First-principles data

Task: estimate the PBEsol on HSE06 geometries result for interstitial Fe in monoclinic HfO2 (P21/c) (charge -1, spin 1/2, about C1 symmetry, nucleus: Hf with 7 O at 2.04 to 2.25 Å, 4.43 Å from the atom with the most spin) (remark: hardly checked against measurements for such a metal; the orbital term is left out, and may be large; the isotropic part lacks core polarization).
Answer: Hf-177 isotropic HFCC 14.1 MHz and ¹⁷⁷Hf dipolar HFC A_dip (A∥ = A_iso + 2A_dip) 1.17 MHz